DFT results

At the r2SCAN level, the (111) face of pyrochlore yttrium dititanate (remark: may be polar) shows a surface energy of 1.45 J m⁻².
At the r2SCAN level, the (010) surface of Mg2GaPN4 (Pmn21) shows a surface energy of 1.57 J m⁻².
According to r²SCAN+rVV10, the (001) face of monoclinic TaNbS<sub>4</sub> (Pm) has a surface energy of 0.19 J m⁻².
At the r2SCAN level, the (0001) face of trigonal Ba<sub>7</sub>SrPt<sub>8</sub>Te<sub>8</sub>O<sub>48</sub> (P312) (remark: may be polar) shows a surface energy of 1.77 J m⁻².
According to r2SCAN, the (113) face of orthorhombic Ca<sub>2</sub>Zn<sub>5</sub>Si (Amm2) has a surface energy of 0.92 J m⁻².
At the r2SCAN level, the (40-41) face of rhombohedral VSi<sub>15</sub>N<sub>32</sub> (R-3) shows a surface energy of 3.34 J m⁻².
At the r²SCAN+rVV10 level, the (101) face of tetragonal HgInAlSe<sub>4</sub> (I-4) shows a surface energy of 0.55 J m⁻².
According to r²SCAN+rVV10, the (111) face of tetragonal Pt<sub>3</sub>TlAs (P4/nmm) has a surface energy of 0.79 J m⁻².
According to r²SCAN+rVV10, the (10-10) surface of Zr2InC MAX phase (P63/mmc) has a surface energy of 1.99 J m⁻².
At the r2SCAN level, the (100) face of orthorhombic SrMg<sub>4</sub>Ag (Cmcm) shows a surface energy of 0.68 J m⁻².
According to LDA, the (210) face of FeB-type hafnium monoboride (Pnma) has a surface energy of 2.87 J m⁻².
According to r2SCAN, the (001) surface of Ba3SrSb2O9 (P-1) has a surface energy of 0.95 J m⁻².
At the r2SCAN level, the (110) face of tetragonal TaZn<sub>2</sub>Al (P4/mmm) shows a surface energy of 2.09 J m⁻².
According to r²SCAN+rVV10, the (13-3) face of monoclinic MgZn<sub>2</sub>Te<sub>3</sub> (Cc) has a surface energy of 0.44 J m⁻².
According to r2SCAN, the (112) face of triclinic Lu<sub>4</sub>Hf<sub>3</sub>O<sub>12</sub> (P-1) has a surface energy of 1.03 J m⁻².
According to r2SCAN, the (21-37) surface of Fe6Ga (R-3m) has a surface energy of 2.40 J m⁻².